MACE-MPA-0 (machine-learned potential) gives Fe2Pt2Ni3 (C2/m, No. 12) a V/N of 12.8 A^3/atom.
r²SCAN gives TeSe3O8 (C2) a V/N of 14.3 A^3/atom.
r²SCAN predicts that K2HgSeTe (P21/m, No. 11) has a V/N of 37.8 A^3/atom.
HSE06 gives Au4Ag2CdSn2 (Cm, No. 8) a V/N of 19.9 A^3/atom.
PET-OMAD-S (machine-learned potential) gives Hf3ZnP (Cmcm, No. 63) a V/N of 18.7 A^3/atom.
PBEsol gives Na2Cd2PBi (Cm, No. 8) a V/N of 25.2 A^3/atom.
r2SCAN+D3(BJ) predicts that HgIrCl6 (C2, No. 5) has a V/N of 25.1 A^3/atom.
HSE06 predicts that Ba2LaFeO6 (Fm-3m, No. 225) (remark: not the ground state) has a V/N of 14.7 A^3/atom.